DFT results

TiMoSi2 in P21/m, -3.6% axial strain in the [001] direction by WC -> calculated energy band gap 0.00 eV
ScCu2InO4 in P-3m1 by DFT-HSE06 -> calculated energy band gap 1.93 eV
h-BN in P63/mmc, at 3 GPa by non-SCC DFTB+LJ (tight binding) -> calculated energy band gap 3.15 eV [lab value: BN (hexagonal, P63/mmc) at ambient pressure: band gap 6.0 eV]
SnWO5 in Pm by DFT-PBE -> calculated energy band gap 0.86 eV